Relaxed structures from a DFT study of these cases:
- tricarbonyl(trimethylenemethane)ruthenium adsorbed on a full inhibitor layer of acetylacetone (enol) (bound by Hacac + OH* → C5H7O2* + H2O; 2.5 per nm²) on a disordered RuO2 layer on Ru(0001), with 3.8 OH per nm² (a model of ruthenium's native oxide)
- the reaction Ru(tmm)(CO)3 → Ru(tmm)(CO)2* + CO (Ru(tmm)(CO)3 = tricarbonyl(trimethylenemethane)ruthenium) at a full inhibitor layer of acetylacetone (enol) (bound by Hacac + OH* → C5H7O2* + H2O; 2.5 per nm²) on a disordered RuO2 layer on Ru(0001), with 3.8 OH per nm² (a model of ruthenium's native oxide)
- the reaction [C5H7O2]* + Ru(tmm)(CO)3 → [C5H7O2]Ru(tmm)(CO)2* + CO (Ru(tmm)(CO)3 = tricarbonyl(trimethylenemethane)ruthenium) at a full inhibitor layer of acetylacetone (enol) (bound by Hacac + OH* → C5H7O2* + H2O; 2.5 per nm²) on a disordered RuO2 layer on Ru(0001), with 3.8 OH per nm² (a model of ruthenium's native oxide)
- the reaction O-H* + Ru(tmm)(CO)3 → O-Ru(CO)3(tmm·H)* (Ru(tmm)(CO)3 = tricarbonyl(trimethylenemethane)ruthenium) at a full inhibitor layer of acetylacetone (enol) (bound by Hacac + OH* → C5H7O2* + H2O; 2.5 per nm²) on a disordered RuO2 layer on Ru(0001), with 3.8 OH per nm² (a model of ruthenium's native oxide)
- tricarbonyl(trimethylenemethane)ruthenium adsorbed on a full inhibitor layer of acetylacetone (enol) (bound by Hacac + OH* → C5H7O2* + H2O; 2.5 per nm²), less one molecule per cell, on a disordered RuO2 layer on Ru(0001), with 3.8 OH per nm² (a model of ruthenium's native oxide)
- the reaction O-H* + Ru(tmm)(CO)3 → O-Ru(CO)3(tmm·H)* (Ru(tmm)(CO)3 = tricarbonyl(trimethylenemethane)ruthenium) at a full inhibitor layer of acetylacetone (enol) (bound by Hacac + OH* → C5H7O2* + H2O; 2.5 per nm²), less one molecule per cell, on a disordered RuO2 layer on Ru(0001), with 3.8 OH per nm² (a model of ruthenium's native oxide)
- the reaction Ru(tmm)(CO)3 → Ru(tmm)(CO)2* + CO (Ru(tmm)(CO)3 = tricarbonyl(trimethylenemethane)ruthenium) at a full inhibitor layer of acetylacetone (enol) (bound by Hacac + OH* → C5H7O2* + H2O; 2.5 per nm²), less one molecule per cell, on a disordered RuO2 layer on Ru(0001), with 3.8 OH per nm² (a model of ruthenium's native oxide)
- the reaction [C5H7O2]* + Ru(tmm)(CO)3 → [C5H7O2]Ru(tmm)(CO)2* + CO (Ru(tmm)(CO)3 = tricarbonyl(trimethylenemethane)ruthenium) at a full inhibitor layer of acetylacetone (enol) (bound by Hacac + OH* → C5H7O2* + H2O; 2.5 per nm²), less one molecule per cell, on a disordered RuO2 layer on Ru(0001), with 3.8 OH per nm² (a model of ruthenium's native oxide)

They can include metastable forms and reference structures, such as a clean host or a free molecule. Learned potentials proposed many of the starting structures, and made any amorphous part.

A slab (C27H36O42Ru92, net moment 2.8 μB), relaxed in r2SCAN+rVV10 with the first 25 atoms held:
197
Lattice="13.485 0 0 -6.7425 11.6784 0 0 0 27.5" pbc="T T F"
Ru 1.348 0.779 6
Ru 4.045 0.779 6
Ru 6.742 0.779 6
Ru 9.439 0.779 6
Ru 12.136 0.779 6
Ru 0 3.114 6
Ru 2.697 3.114 6
Ru 5.394 3.114 6
Ru 8.091 3.114 6
Ru 10.788 3.114 6
Ru -1.349 5.45 6
Ru 1.348 5.45 6
Ru 4.045 5.45 6
Ru 6.742 5.45 6
Ru 9.439 5.45 6
Ru -2.697 7.786 6
Ru 0 7.786 6
Ru 2.697 7.786 6
Ru 5.394 7.786 6
Ru 8.091 7.786 6
Ru -4.046 10.121 6
Ru -1.349 10.121 6
Ru 1.348 10.121 6
Ru 4.045 10.121 6
Ru 6.742 10.121 6
Ru 5.392 1.561 8.036
Ru 1.341 3.893 8.017
Ru 4.043 3.898 8.042
Ru 6.75 3.882 8.044
Ru 9.438 3.887 8.018
Ru -2.674 6.235 8.038
Ru -0.028 6.246 8.033
Ru 2.731 6.236 8.039
Ru -4.039 8.544 8.019
Ru 1.354 8.569 8.03
Ru 6.74 8.552 8.016
Ru -5.374 10.911 8.031
Ru 5.381 10.918 8.049
Ru 0.002 1.547 8.054
Ru 8.1 1.546 8.078
Ru 10.781 1.545 8.077
Ru 2.688 1.563 8.064
Ru -1.357 3.909 8.058
Ru 5.408 6.213 8.066
Ru 8.081 6.24 8.053
Ru -1.349 8.576 8.067
Ru 4.077 8.586 8.067
Ru -2.706 10.896 8.058
Ru -0.019 10.889 8.067
Ru 2.705 10.894 8.107
Ru 9.444 5.429 10.044
Ru 1.346 5.514 10.004
Ru 6.789 10.265 10.043
Ru 6.696 0.749 10.132
Ru 1.32 0.818 10.148
Ru 4.055 0.86 10.126
Ru 5.411 3.08 10.112
Ru 8.126 3.054 10.122
Ru 10.75 3.098 10.063
Ru -0.026 3.181 10.06
Ru 2.635 3.159 10.119
Ru 4.103 5.431 10.147
Ru 6.775 5.371 10.127
Ru -2.679 7.771 10.133
Ru 0.001 7.805 10.112
Ru 2.782 7.784 10.096
Ru 8.189 7.785 10.127
Ru 1.23 10.029 10.146
Ru -4.064 10.107 10.088
Ru 9.428 0.856 10.219
Ru 12.177 0.856 10.203
Ru 5.413 7.674 10.152
Ru -1.377 10.102 10.198
Ru -1.299 5.453 10.25
Ru 4.223 10.037 10.258
O 2.609 10.757 11.355
O -0.67 4.167 11.766
O 4.026 1.206 12.047
O 8.774 2.371 12.022
O 9.508 5.083 11.956
O 1.226 5.952 11.96
O 6.649 0.626 12.089
O 1.164 0.973 12.121
O 2.258 3.365 12.068
O 5.637 7.323 12.058
O 8.475 7.722 12.106
O 3.023 7.865 12.078
O -2.396 10.139 12.074
O 11.961 1.196 12.178
O 6.845 4.87 12.212
Ru 6.769 8.88 12.194
O 4.977 9.886 12.197
Ru 6.362 11.327 12.3
Ru -4.018 11.493 12.272
Ru 6.835 2.585 12.392
Ru 4.128 3.156 12.404
O 4.175 5.184 12.371
Ru -0.201 7.358 12.61
Ru 1.764 9.255 12.623
Ru -2.887 8.15 12.743
Ru -0.538 10.441 12.75
Ru -2.185 5.358 12.768
O -5.554 10.293 12.775
Ru 0.876 4.397 13.102
Ru 8.24 5.918 13.168
Ru 2.708 6.323 13.212
Ru 5.765 6.009 13.482
O 5.441 2.83 13.614
O -1.201 8.653 13.587
O 10.948 3.617 13.681
O -0.514 5.729 13.74
O -3.363 6.545 13.785
O 1.346 7.713 13.793
O 0.992 10.45 13.81
O 0.185 2.933 13.909
Ru 12.076 2.001 14.074
Ru 9.18 2.738 14.116
O 8.28 4.354 14.207
O -3.731 9.319 14.217
O 2.821 0.422 14.272
O 10.371 1.298 14.265
O 7.148 7.08 14.279
O 2.407 4.664 14.389
O 4.222 6.93 14.438
O 12.863 0.164 14.46
O 7.643 1.519 14.584
H 5.296 0.696 14.9
H 5.393 9.328 14.952
H 7.144 9.497 15.094
O 5.674 4.945 15.249
H 2.297 4.915 15.335
H 4.03 6.443 15.287
C 2.729 0.167 15.511
C -3.572 9.395 15.478
H 2.696 9.23 15.62
C 6.195 9.761 15.563
C 6.036 11.238 15.603
C 7.119 1.367 15.739
H -0.491 11.114 15.697
C 5.923 0.478 15.767
H -2.127 7.894 15.876
H 1.634 1.924 15.992
O -1.238 2.493 16.038
O 9.517 3.091 16.082
H 8.204 5.246 16.137
H -3.776 7.363 16.086
C -3.855 10.602 16.138
H 2.086 10.882 16.146
H 3.365 2.085 16.193
C -3.104 8.206 16.255
C 2.524 1.401 16.352
C 2.511 9.928 16.429
C 6.066 5.121 16.451
O 3.193 5.599 16.576
O 0.311 6.571 16.628
H 7.397 6.738 16.59
H 6.15 9.322 16.557
H 5.35 0.597 16.683
C 12.588 0.243 16.793
C 7.426 5.66 16.775
C 12.458 1.637 16.948
C 7.606 1.928 16.919
C 8.759 2.707 17.029
C 0.794 7.431 17.202
H 3.929 7.799 17.176
H -3.836 10.595 17.219
H -3.032 8.428 17.318
H 2.43 1.173 17.414
C 5.207 4.84 17.532
C 3.813 5.006 17.503
C 3.301 9.832 17.612
H 5.883 11.333 17.7
H 7.057 1.72 17.828
H 7.655 5.503 17.829
C 3.717 8.511 17.963
Ru 1.519 8.919 18.193
C -0.856 2.208 18.326
H 2.211 3.884 18.321
H 9.818 4.039 18.32
C -0.131 9.859 18.326
C 9.201 3.147 18.397
H -1.219 3.232 18.36
H 5.666 4.634 18.491
O -1.114 10.427 18.499
H 2.412 11.603 18.489
H 0.209 2.206 18.575
C 2.99 4.559 18.685
C 2.857 10.639 18.71
H 9.797 2.352 18.854
H 4.225 8.355 18.908
H 8.345 3.332 19.045
H 12.123 1.593 19.071
H 2.482 5.423 19.121
H 3.578 4.054 19.449
H 3.357 10.543 19.667
C 1.394 8.118 19.915
O 1.37 7.629 20.952

A slab (C27H36O42Ru92, net moment 2.8 μB), relaxed in r2SCAN+rVV10 with the first 25 atoms held:
197
Lattice="13.485 0 0 -6.7425 11.6784 0 0 0 27.5" pbc="T T F"
Ru 1.348 0.779 6
Ru 4.045 0.779 6
Ru 6.742 0.779 6
Ru 9.439 0.779 6
Ru 12.136 0.779 6
Ru 0 3.114 6
Ru 2.697 3.114 6
Ru 5.394 3.114 6
Ru 8.091 3.114 6
Ru 10.788 3.114 6
Ru -1.349 5.45 6
Ru 1.348 5.45 6
Ru 4.045 5.45 6
Ru 6.742 5.45 6
Ru 9.439 5.45 6
Ru -2.697 7.786 6
Ru 0 7.786 6
Ru 2.697 7.786 6
Ru 5.394 7.786 6
Ru 8.091 7.786 6
Ru -4.046 10.121 6
Ru -1.349 10.121 6
Ru 1.348 10.121 6
Ru 4.045 10.121 6
Ru 6.742 10.121 6
Ru 5.393 1.56 8.036
Ru 1.341 3.893 8.017
Ru 4.043 3.898 8.042
Ru 6.75 3.882 8.044
Ru 9.438 3.887 8.018
Ru -2.674 6.235 8.039
Ru -0.028 6.246 8.033
Ru 2.731 6.236 8.04
Ru -4.039 8.543 8.02
Ru 1.354 8.569 8.03
Ru 6.741 8.552 8.016
Ru -5.374 10.911 8.031
Ru 5.381 10.918 8.049
Ru 0.002 1.547 8.054
Ru 8.1 1.546 8.078
Ru 10.781 1.544 8.077
Ru 2.688 1.563 8.064
Ru -1.357 3.909 8.058
Ru 5.408 6.213 8.066
Ru 8.081 6.239 8.053
Ru -1.349 8.576 8.067
Ru 4.077 8.586 8.068
Ru -2.706 10.895 8.058
Ru -0.019 10.889 8.067
Ru 2.705 10.894 8.107
Ru 9.444 5.429 10.044
Ru 1.346 5.514 10.004
Ru 6.789 10.265 10.042
Ru 6.696 0.749 10.132
Ru 1.32 0.817 10.147
Ru 4.054 0.859 10.126
Ru 5.408 3.079 10.111
Ru 8.128 3.054 10.122
Ru 10.75 3.098 10.063
Ru -0.026 3.18 10.061
Ru 2.636 3.159 10.119
Ru 4.103 5.43 10.147
Ru 6.775 5.37 10.128
Ru -2.678 7.771 10.133
Ru 0.001 7.804 10.111
Ru 2.783 7.784 10.097
Ru 8.189 7.784 10.127
Ru 1.23 10.028 10.145
Ru -4.066 10.107 10.087
Ru 9.428 0.855 10.219
Ru 12.177 0.855 10.204
Ru 5.413 7.673 10.151
Ru -1.377 10.102 10.198
Ru -1.299 5.454 10.25
Ru 4.223 10.037 10.258
O 2.609 10.757 11.354
O -0.671 4.167 11.766
O 4.025 1.205 12.047
O 8.772 2.372 12.02
O 9.507 5.084 11.956
O 1.226 5.95 11.96
O 6.648 0.625 12.09
O 1.167 0.973 12.121
O 2.259 3.365 12.068
O 5.635 7.324 12.058
O 8.474 7.721 12.105
O 3.024 7.864 12.079
O -2.395 10.14 12.075
O 11.961 1.191 12.18
O 6.846 4.868 12.215
Ru 6.768 8.879 12.196
O 4.977 9.888 12.196
Ru 6.366 11.325 12.301
Ru -4.016 11.493 12.275
Ru 6.833 2.585 12.391
Ru 4.13 3.157 12.405
O 4.176 5.184 12.373
Ru -0.202 7.356 12.609
Ru 1.764 9.253 12.621
Ru -2.887 8.151 12.743
Ru -2.186 5.356 12.769
O -5.551 10.29 12.776
Ru -0.537 10.44 12.751
Ru 0.875 4.395 13.101
Ru 8.24 5.918 13.17
Ru 2.707 6.322 13.213
Ru 5.766 6.008 13.483
O 5.441 2.826 13.616
O -1.201 8.652 13.586
O 10.945 3.614 13.677
O -0.515 5.727 13.74
O -3.363 6.546 13.785
O 1.345 7.711 13.791
O 0.993 10.448 13.811
O 0.184 2.93 13.906
Ru 12.074 2 14.073
Ru 9.175 2.735 14.116
O 8.286 4.357 14.211
O -3.728 9.321 14.22
O 2.817 0.425 14.276
O 10.371 1.298 14.266
O 7.144 7.085 14.276
O 2.405 4.662 14.389
O 4.221 6.926 14.441
O 12.864 0.166 14.461
O 7.642 1.514 14.587
H 5.296 0.69 14.907
H 5.412 9.327 14.975
H 7.164 9.509 15.09
O 5.685 4.943 15.248
H 2.294 4.91 15.336
H 4.032 6.436 15.288
C 2.735 0.17 15.516
C -3.56 9.398 15.48
H 2.708 9.25 15.607
C 6.22 9.768 15.572
C 6.052 11.245 15.608
C 7.121 1.359 15.743
H -0.485 11.105 15.696
C 5.926 0.468 15.772
H -2.116 7.892 15.866
H 1.652 1.937 15.991
O -1.239 2.498 16.035
O 9.517 3.087 16.083
H 8.216 5.241 16.144
H -3.766 7.369 16.096
C -3.841 10.605 16.141
H 3.383 2.079 16.211
H 2.103 10.898 16.153
C -3.088 8.209 16.255
C 2.534 1.403 16.359
C 2.528 9.94 16.424
C 6.076 5.12 16.45
O 3.201 5.588 16.577
O 0.326 6.579 16.613
H 7.408 6.738 16.574
H 6.193 9.334 16.569
H 5.357 0.582 16.69
C 12.607 0.253 16.797
C 7.435 5.662 16.774
C 12.468 1.647 16.947
C 7.609 1.919 16.923
C 8.761 2.701 17.031
H 3.947 7.804 17.142
C 0.813 7.435 17.189
H -3.814 10.598 17.222
H -3.004 8.434 17.317
H 2.426 1.172 17.418
C 5.219 4.837 17.53
C 3.823 4.997 17.503
C 3.325 9.833 17.602
H 5.911 11.347 17.705
H 7.063 1.708 17.832
H 7.659 5.519 17.83
C 3.74 8.508 17.937
Ru 1.545 8.917 18.185
C -0.84 2.227 18.321
H 2.203 3.902 18.321
H 9.799 4.048 18.324
C -0.104 9.858 18.335
C 9.205 3.139 18.399
H -1.247 3.234 18.362
H 0.23 2.277 18.541
H 5.678 4.632 18.49
O -1.085 10.428 18.514
H 2.444 11.597 18.501
C 3.005 4.549 18.686
C 2.888 10.63 18.709
H 9.828 2.356 18.84
H 4.254 8.341 18.877
H 12.188 1.591 19.08
H 8.352 3.296 19.058
H 2.525 5.416 19.146
H 3.589 4.014 19.434
H 3.393 10.524 19.663
C 1.429 8.103 19.9
O 1.409 7.605 20.933

A slab (C27H36O42Ru92, net moment 3.2 μB), relaxed in r2SCAN+rVV10 with the first 25 atoms held:
197
Lattice="13.485 0 0 -6.7425 11.6784 0 0 0 27.5" pbc="T T F"
Ru 1.348 0.779 6
Ru 4.045 0.779 6
Ru 6.742 0.779 6
Ru 9.439 0.779 6
Ru 12.136 0.779 6
Ru 0 3.114 6
Ru 2.697 3.114 6
Ru 5.394 3.114 6
Ru 8.091 3.114 6
Ru 10.788 3.114 6
Ru -1.349 5.45 6
Ru 1.348 5.45 6
Ru 4.045 5.45 6
Ru 6.742 5.45 6
Ru 9.439 5.45 6
Ru -2.697 7.786 6
Ru 0 7.786 6
Ru 2.697 7.786 6
Ru 5.394 7.786 6
Ru 8.091 7.786 6
Ru -4.046 10.121 6
Ru -1.349 10.121 6
Ru 1.348 10.121 6
Ru 4.045 10.121 6
Ru 6.742 10.121 6
Ru 5.393 1.563 8.039
Ru 1.34 3.903 8.021
Ru 4.043 3.895 8.03
Ru 9.437 3.888 8.02
Ru -2.672 6.231 8.044
Ru -0.023 6.243 8.049
Ru 2.719 6.234 8.034
Ru -4.041 8.542 8.02
Ru 1.347 8.571 8.029
Ru 6.744 8.553 8.017
Ru -5.377 10.909 8.031
Ru 5.383 10.918 8.048
Ru 0.001 1.546 8.054
Ru 8.096 1.549 8.084
Ru 10.781 1.547 8.071
Ru 2.688 1.56 8.063
Ru -1.356 3.914 8.051
Ru 6.75 3.886 8.051
Ru 5.411 6.208 8.059
Ru 8.076 6.237 8.062
Ru -1.346 8.574 8.066
Ru 4.076 8.587 8.062
Ru -2.708 10.895 8.059
Ru -0.02 10.894 8.065
Ru 2.703 10.898 8.103
Ru 9.437 5.428 10.047
Ru 1.363 5.512 10.041
Ru 6.787 10.26 10.045
Ru 1.317 0.809 10.144
Ru 6.699 0.76 10.138
Ru 4.056 0.854 10.123
Ru 2.632 3.149 10.104
Ru 5.387 3.084 10.115
Ru 8.144 3.061 10.136
Ru 10.756 3.095 10.058
Ru -0.025 3.173 10.051
Ru 4.085 5.429 10.114
Ru 5.401 7.675 10.131
Ru -2.679 7.777 10.127
Ru 0.007 7.805 10.131
Ru 2.767 7.792 10.077
Ru 8.189 7.779 10.136
Ru 1.224 10.033 10.139
Ru -4.071 10.103 10.086
Ru 9.435 0.848 10.201
Ru 12.172 0.846 10.202
Ru 6.764 5.38 10.154
Ru 4.221 10.044 10.247
Ru -1.385 10.106 10.19
Ru -1.298 5.462 10.283
O 2.597 10.761 11.36
O -0.727 4.11 11.751
O 2.198 3.276 12.043
O 9.514 5.114 11.956
O 5.578 7.36 12.039
O 3.03 7.962 12.034
O 6.653 0.705 12.103
O 1.17 0.941 12.127
O 4.034 1.189 12.05
O 8.705 2.496 12.078
O 1.376 5.877 12.057
O 8.478 7.732 12.123
O -2.357 10.15 12.071
O 11.928 1.155 12.182
Ru 6.757 8.875 12.196
O 4.973 9.893 12.188
O 6.757 4.974 12.275
O 4.091 5.177 12.265
Ru 6.365 11.314 12.303
Ru -4.008 11.475 12.284
Ru 6.784 2.709 12.402
Ru 4.07 3.126 12.408
Ru -0.094 7.297 12.601
Ru 1.773 9.321 12.618
Ru -2.823 8.153 12.727
Ru -2.184 5.316 12.784
O -5.557 10.275 12.809
Ru -0.531 10.528 12.755
Ru 0.815 4.265 13.069
Ru 8.285 5.943 13.191
Ru 2.927 6.44 13.263
Ru 5.355 6.127 13.516
O -1.116 8.636 13.506
O 5.399 2.9 13.626
O 10.918 3.613 13.721
O -0.481 5.682 13.732
O -3.31 6.555 13.775
O 0.104 2.831 13.89
O 1.444 7.729 13.878
O 0.959 10.454 13.858
Ru 11.993 1.935 14.1
Ru 9.133 2.791 14.147
O 10.269 1.286 14.242
O 2.407 4.731 14.238
O 6.996 6.928 14.208
O -3.631 9.343 14.193
O 2.911 0.393 14.277
O 8.228 4.428 14.286
O 12.747 0.092 14.481
O 4.131 7.293 14.469
O 7.568 1.612 14.655
H 6.929 9.409 14.987
H 5.181 9.265 15.083
O 4.985 4.958 15.197
H 4.999 1.377 15.333
H 2.428 4.715 15.26
H -0.897 11.527 15.264
C -3.937 9.329 15.423
C 2.542 0.121 15.464
C 6.06 9.693 15.58
C 5.932 11.173 15.627
C 5.75 0.77 15.843
C 7.03 1.53 15.811
H 1.465 1.932 15.78
H 8.648 7.459 15.831
H -3.097 7.45 15.997
Ru 1.351 7.913 16.028
C 2.324 9.615 15.982
O -1.332 2.426 16.056
O 9.494 3.154 16.102
H 7.511 5.215 16.086
C -4.269 10.537 16.057
O 2.821 10.623 16.141
C -3.988 8.047 16.191
C 2.227 1.335 16.287
H 3.116 1.967 16.35
C -0.173 8.827 16.297
C 5.4 4.988 16.398
C 0.291 6.3 16.413
H 6.66 6.672 16.562
H 6.156 9.26 16.573
O -1.137 9.383 16.578
O 2.374 4.637 16.732
C 6.726 5.596 16.74
C 12.496 0.18 16.819
O -0.435 5.523 16.805
H 5.417 0.539 16.853
H 4.168 7.613 16.947
C 12.368 1.575 16.97
C 7.532 2.114 16.973
C 8.708 2.859 17.058
H -4.557 10.493 17.099
H 1.892 1.071 17.289
H -4.101 8.231 17.258
C 4.644 4.47 17.47
C 3.253 4.309 17.578
H 5.802 11.272 17.727
H 6.976 5.426 17.786
H 6.964 1.974 17.883
C 4.138 7.956 17.99
H 4.21 9.048 17.966
C 1.6 8.101 18.179
C -0.931 2.169 18.335
H 9.718 4.292 18.275
H -1.419 3.139 18.39
C 9.141 3.377 18.401
H 5.198 4.314 18.387
H 1.584 9.177 18.384
H 0.14 2.328 18.49
H 5.021 7.557 18.49
H 2.62 2.621 18.711
C 2.878 7.527 18.676
H 0.751 7.661 18.705
H 9.778 2.634 18.888
C 2.735 3.698 18.863
H 8.284 3.557 19.049
H 12.196 1.503 19.119
H 1.756 4.115 19.096
H 3.411 3.845 19.704
C 2.906 6.712 19.733
H 3.844 6.333 20.123
H 1.997 6.404 20.235

A slab (C27H36O42Ru92, net moment 1.4 μB), relaxed in r2SCAN+rVV10 with the first 25 atoms held:
197
Lattice="13.485 0 0 -6.7425 11.6784 0 0 0 27.5" pbc="T T F"
Ru 1.348 0.779 6
Ru 4.045 0.779 6
Ru 6.742 0.779 6
Ru 9.439 0.779 6
Ru 12.136 0.779 6
Ru 0 3.114 6
Ru 2.697 3.114 6
Ru 5.394 3.114 6
Ru 8.091 3.114 6
Ru 10.788 3.114 6
Ru -1.349 5.45 6
Ru 1.348 5.45 6
Ru 4.045 5.45 6
Ru 6.742 5.45 6
Ru 9.439 5.45 6
Ru -2.697 7.786 6
Ru 0 7.786 6
Ru 2.697 7.786 6
Ru 5.394 7.786 6
Ru 8.091 7.786 6
Ru -4.046 10.121 6
Ru -1.349 10.121 6
Ru 1.348 10.121 6
Ru 4.045 10.121 6
Ru 6.742 10.121 6
Ru 5.393 1.563 8.039
Ru -1.356 3.912 8.05
Ru 1.341 3.903 8.019
Ru 4.043 3.896 8.029
Ru 9.436 3.886 8.02
Ru -2.674 6.233 8.042
Ru -0.023 6.242 8.049
Ru 2.72 6.232 8.034
Ru -4.042 8.541 8.023
Ru 1.347 8.571 8.03
Ru 6.744 8.553 8.018
Ru -5.376 10.908 8.032
Ru 5.385 10.918 8.048
Ru 0.002 1.545 8.053
Ru 10.783 1.549 8.068
Ru 2.688 1.56 8.063
Ru 8.097 1.551 8.085
Ru 6.75 3.883 8.052
Ru 5.412 6.207 8.059
Ru 8.076 6.236 8.064
Ru -1.347 8.573 8.067
Ru 4.077 8.587 8.061
Ru -2.708 10.894 8.059
Ru -0.019 10.892 8.067
Ru 2.703 10.896 8.1
Ru -0.026 3.175 10.048
Ru 9.44 5.426 10.046
Ru 1.36 5.514 10.04
Ru 6.788 10.261 10.048
Ru 1.317 0.809 10.145
Ru 6.703 0.76 10.134
Ru 4.054 0.857 10.123
Ru 2.63 3.148 10.106
Ru 5.393 3.078 10.118
Ru 8.148 3.057 10.148
Ru 10.759 3.092 10.057
Ru 4.083 5.43 10.117
Ru 5.401 7.674 10.128
Ru -2.678 7.781 10.13
Ru 0.005 7.803 10.13
Ru 2.768 7.792 10.075
Ru 8.187 7.776 10.138
Ru 1.226 10.031 10.143
Ru -4.069 10.102 10.089
Ru 9.44 0.841 10.191
Ru 12.172 0.844 10.2
Ru 6.763 5.379 10.161
Ru 4.222 10.045 10.246
Ru -1.382 10.105 10.191
Ru -1.298 5.459 10.262
O 2.601 10.77 11.358
O -0.726 4.125 11.749
O 4.018 1.205 12.049
O 2.172 3.291 12.038
O 9.55 5.155 11.954
O 5.566 7.372 12.036
O 3.02 7.972 12.033
O 6.638 0.716 12.1
O 1.166 0.947 12.129
O 8.68 2.539 12.109
O 1.362 5.891 12.055
O 8.474 7.729 12.134
O -2.355 10.168 12.071
O 11.922 1.159 12.184
Ru 6.752 8.879 12.205
O 4.972 9.898 12.189
O 6.732 4.991 12.282
O 4.072 5.19 12.256
Ru 6.364 11.317 12.306
Ru -4.011 11.484 12.286
Ru 6.758 2.718 12.384
Ru 4.042 3.147 12.401
Ru -0.094 7.321 12.613
Ru 1.784 9.342 12.631
Ru -2.817 8.174 12.742
Ru -2.172 5.351 12.791
O -5.558 10.279 12.816
Ru -0.528 10.539 12.762
Ru 0.81 4.281 13.072
Ru 8.277 5.956 13.176
Ru 2.916 6.448 13.264
Ru 5.354 6.151 13.521
O -1.114 8.659 13.521
O 5.385 2.922 13.612
O 10.93 3.631 13.72
O -0.472 5.71 13.748
O -3.282 6.585 13.794
O 0.106 2.838 13.888
O 1.445 7.75 13.887
O 0.961 10.474 13.867
Ru 11.999 1.951 14.086
Ru 9.143 2.813 14.178
O 8.324 4.479 14.241
O 2.413 4.73 14.239
O 6.956 6.981 14.205
O -3.618 9.379 14.199
O 2.906 0.424 14.279
O 10.256 1.318 14.261
O 12.736 0.104 14.479
O 4.119 7.306 14.465
O 7.559 1.652 14.652
H 6.914 9.426 14.999
H 5.169 9.286 15.111
O 5.006 4.98 15.204
H 4.999 1.386 15.294
H 2.434 4.727 15.257
H -0.89 11.539 15.261
C -3.953 9.361 15.422
C 2.537 0.153 15.466
C 6.051 9.718 15.598
C 5.926 11.198 15.632
C 5.743 0.789 15.827
C 7.022 1.55 15.807
H 1.467 1.969 15.784
H 8.618 7.491 15.775
O -1.333 2.458 16.041
H -3.136 7.479 16.016
Ru 1.35 7.931 16.036
C 2.319 9.635 15.993
O 9.489 3.182 16.14
H 7.534 5.238 16.069
C -4.282 10.568 16.057
C -4.034 8.075 16.177
O 2.813 10.644 16.155
C 2.227 1.368 16.29
C -0.176 8.84 16.305
H 3.119 1.997 16.351
C 5.423 5.008 16.404
C 0.296 6.315 16.42
H 6.69 6.685 16.579
H 6.155 9.293 16.594
O -1.142 9.396 16.584
O 2.399 4.673 16.743
C 6.756 5.606 16.738
C 12.495 0.216 16.819
H 5.395 0.569 16.834
O -0.425 5.534 16.816
H 4.165 7.624 16.95
C 12.368 1.613 16.96
C 7.525 2.114 16.98
C 8.697 2.863 17.084
H -4.582 10.523 17.095
H -4.192 8.25 17.241
H 1.892 1.105 17.292
C 4.667 4.499 17.479
C 3.275 4.341 17.588
H 5.803 11.315 17.731
H 7.022 5.417 17.777
H 6.957 1.954 17.885
C 4.139 7.972 17.991
H 4.211 9.064 17.962
C 1.601 8.116 18.187
C -0.928 2.218 18.319
H 9.682 4.283 18.336
H 0.138 2.428 18.446
H -1.456 3.166 18.382
C 9.117 3.358 18.439
H 5.223 4.342 18.395
H 1.581 9.191 18.394
H 5.025 7.575 18.49
H 2.627 2.655 18.712
C 2.881 7.547 18.684
H 0.755 7.672 18.714
H 9.763 2.613 18.909
C 2.756 3.729 18.872
H 12.248 1.541 19.115
H 8.255 3.511 19.088
H 1.784 4.156 19.113
H 3.439 3.862 19.71
C 2.915 6.741 19.748
H 3.854 6.366 20.138
H 2.008 6.436 20.256
